Q: What does DD-PBE0 give for substitutional Cl at the O site in low-density amorphous InGaZnO4 (ρ = 4.75 g/cm³) (at an O site originally bonded to Ga at 1.83 Å, Zn at 2.00 Å, In at 2.06 Å) (remark: a learned potential made the glass; not checked against measurements; one site in one model)?
A: The Fermi level, counted upwards from the conduction band minimum, at which the ion takes two electrons and parts into a neutral O vacancy and a distant ion (charge +1) is -0.51 eV.

Q: What does HSE06 give for the fluorine-on-oxygen substitutional defect in amorphous indium-gallium-zinc oxide (In:Ga:Zn molar ratio of 2:1:1) (at an O site originally bonded to Zn at 1.99 Å, Zn at 2.02 Å, In at 2.15 Å, In at 2.17 Å) (remark: a learned potential made the glass; not checked against measurements; one site in one model)?
A: The Fermi level, counted upwards from the conduction band minimum, at which the ion takes two electrons and parts into a neutral O vacancy and a distant ion (charge +1) is 0.73 eV.

Q: What does r²SCAN give for the fluorine-on-oxygen substitutional defect in amorphous indium-gallium-zinc oxide (In:Ga:Zn molar ratio of 2:1:2) (at an O site originally bonded to Ga at 1.90 Å, Zn at 2.05 Å, Zn at 2.05 Å, Zn at 2.05 Å) (remark: a learned potential made the glass; not checked against measurements; one site in one model)?
A: The Fermi level, counted upwards from the conduction band minimum, at which the ion takes two electrons and parts into a neutral O vacancy and a distant ion (charge +1) is 1.18 eV.

Q: What does r²SCAN give for the fluorine-on-oxygen substitutional defect in amorphous indium-gallium-zinc oxide (In:Ga:Zn molar ratio of 2:3:1) (at an O site originally bonded to In at 2.05 Å, In at 2.08 Å, In at 2.11 Å) (remark: a learned potential made the glass; not checked against measurements; one site in one model)?
A: The Fermi level, counted upwards from the conduction band minimum, at which the ion takes two electrons and parts into a neutral O vacancy and a distant ion (charge +1) is 0.65 eV.

Q: What does r²SCAN give for the fluorine-on-oxygen substitutional defect in amorphous indium-gallium-zinc oxide (In:Ga:Zn molar ratio of 1:3:6) (at an O site originally bonded to Ga at 1.84 Å, Zn at 1.99 Å, Zn at 2.01 Å, Zn at 2.07 Å) (remark: a learned potential made the glass; not checked against measurements; one site in one model)?
A: The Fermi level, counted upwards from the conduction band minimum, at which the ion takes two electrons and parts into a neutral O vacancy and a distant ion (charge +1) is 0.69 eV.

Task: estimate the HISS result for one F atom replacing one O atom in a-In2O3 (at an O site originally bonded to In at 2.15 Å, In at 2.17 Å, In at 2.20 Å, In at 2.33 Å) (remark: a learned potential made the glass; not checked against measurements; one site in one model).
Answer: Fermi level, counted upwards from the conduction band minimum, at which the ion takes two electrons and parts into a neutral O vacancy and a distant ion (charge +1) 0.47 eV

Task: estimate the HISS result for the F_O defect in a-Ga-Zn-O (Ga/Zn = 1/2) (at an O site originally bonded to Ga at 1.92 Å, Zn at 1.96 Å, Zn at 1.99 Å, Zn at 2.09 Å) (remark: a learned potential made the glass; not checked against measurements; one site in one model; includes a lasting rearrangement of the glass).
Answer: Fermi level, counted upwards from the conduction band minimum, at which the ion takes two electrons and parts into a neutral O vacancy and a distant ion (charge +1) -0.31 eV

Task: estimate the HISS result for Cl on O's site in amorphous In-Ga-Zn oxide (In:Ga:Zn = 3:1:1) (at an O site originally bonded to Ga at 1.83 Å, In at 2.07 Å, In at 2.20 Å) (remark: a learned potential made the glass; not checked against measurements; one site in one model; includes a lasting rearrangement of the glass).
Answer: Fermi level, counted upwards from the conduction band minimum, at which the ion takes two electrons and parts into a neutral O vacancy and a distant ion (charge +1) 0.53 eV

Task: estimate the HISS result for Cl on O's site in amorphous In-Zn oxide (In:Zn = 1:5) (at an O site originally bonded to Zn at 1.96 Å, Zn at 1.99 Å, Zn at 2.01 Å, Zn at 2.09 Å) (remark: a learned potential made the glass; not checked against measurements; one site in one model).
Answer: Fermi level, counted upwards from the conduction band minimum, at which the ion takes two electrons and parts into a neutral O vacancy and a distant ion (charge +1) 0.59 eV

Q: What does r²SCAN give for F on O's site in amorphous In-Ga-Zn oxide (In:Ga:Zn = 4:2:3) (mean over sites) (remark: a learned potential made the glass; not checked against measurements; some of the neutral vacancies are shallow in r2SCAN, and may ionise in a larger cell)?
A: The Fermi level, counted upwards from the conduction band minimum, at which the ion takes two electrons and parts into a neutral O vacancy and a distant ion (charge +1) is 0.83 eV.

Q: What does r²SCAN give for Cl on O's site in amorphous In-Ga oxide (In:Ga = 1:2) (at an O site originally bonded to Ga at 1.84 Å, Ga at 1.88 Å, In at 2.17 Å) (remark: a learned potential made the glass; not checked against measurements; one site in one model; may include the glass's own relaxation)?
A: The Fermi level, counted upwards from the conduction band minimum, at which the ion takes two electrons and parts into a neutral O vacancy and a distant ion (charge +1) is 0.72 eV.